silicon carbide (SiC) in P3m1 by DFT (r2SCAN) -> harmonic mean of the directional hole effective masses 0.539 m0 [experiment: SiC (4H, P63mc): hole mass = 1 m_e (density-of-states)]
Mg2C2O3S3 in C2 by RPBE -> harmonic mean of the directional hole effective masses 4.243 m0
Sn3Ge3N8 in C2, -0.5% uniaxial strain along [100] by RPBE -> harmonic mean of the directional hole effective masses 1.552 m0
BaSnZrTiO6 in F-43m by DFT (LDA) -> harmonic mean of the directional hole effective masses 0.819 m0